Computed values

DFT (PBEsol) run on AuAg4CuSn4 in Pm, No. 6, +2% biaxial strain in the (001) plane finished: volume = 20.9 Å³/atom